Computed values

* La₃Mg (Pm-3m): DFT (r2SCAN) average Fermi velocity 3.772 10⁵ m/s, arithmetic mean of the Voigt and Reuss shear moduli 19.77 GPa, Young's modulus (Voigt–Reuss–Hill average) 48.67 GPa, elastic tensor component C11 52.24 GPa, elastic tensor component C12 19.11 GPa, elastic tensor component C44 22.25 GPa
* AlCu (P4/nmm): DFT (PBE) (remark: doubtful) average Fermi velocity 9.132 10⁵ m/s
* InAl₂ (I4/mmm), at 4 GPa: DFT (LDA) (remark: doubtful) average Fermi velocity 11.79 10⁵ m/s
* Ag2CuSn (P3m1), at 5 GPa: DFT (LDA) (remark: doubtful) average Fermi velocity 9.363 10⁵ m/s
* Al2PSb (R-3m): DFT (r2SCAN) (remark: doubtful) average Fermi velocity 10.00 10⁵ m/s
* NaSb (P6₃/mmc), started as NiAs type: r²SCAN+D4 (remark: doubtful) average Fermi velocity 3.386 10⁵ m/s
* rhombohedral Sb (R-3m), -2.4% biaxial strain in the (0001) plane: DFT (PBEsol) average Fermi velocity 6.897 10⁵ m/s, ΔE vs. the undeformed cell 9.323 meV per atom, mean in-plane stress (negative in compression) -1.974 GPa
* L12 Ni₃Ge (Pm-3m), at 2 GPa: SCAN average Fermi velocity 1.694 10⁵ m/s
* B1 CeSb, -2% biaxial strain in the (001) plane: DFT (PBEsol) average Fermi velocity 0.822 10⁵ m/s, largest atomic spin magnetic moment 0.619 Bohr magnetons, ΔE vs. the undeformed cell 14.36 meV per atom, mean in-plane stress (negative in compression) -3.885 GPa; vs expt.: unstrained CeSb (NaCl structure, Fm-3m): ordered moment = 2.06 μB (for Ce)
* MgRuP₂ (R3m): DFT (PBE) average Fermi velocity 3.335 10⁵ m/s
* rock-salt ZrN (Fm-3m): DFT (PBEsol) (remark: doubtful) average Fermi velocity 10.12 10⁵ m/s
* Heusler MnFe2Al (Fm-3m), +2.4% uniaxial strain along [110], other dimensions held: DFT (PBEsol) (remark: not the ground state) average Fermi velocity 1.223 10⁵ m/s, largest atomic spin magnetic moment 2.267 Bohr magnetons, ΔE vs. the undeformed cell 8.095 meV per atom, σ (uniaxial, tension positive) 9.629 GPa